r2SCAN molecular dynamics predicts that the O recoil in hafnium oxide (HfO2) (baddeleyite-type monoclinic cell, a < b < c, β = 99°, recoil atom bonded to 3 Hf, 192-atom supercell at 0 K, PKA direction [0.56 1 0.7], 55° off the direction to a bonded neighbour, impact parameter 0.8 Å to the O atom 2.7 Å ahead, single trajectory, PKA energy 35.7 eV) has a time of maximum potential energy of 99.1 fs, a distance between the recoiling atom and its original site at the time of maximum PE of 6.15 Å, a minimum Hf–Hf distance reached in the cell of 2.94 Å, a Hf–O distance of closest approach in the simulation cell of 1.52 Å and a minimum O–O distance reached in the cell of 1.22 Å.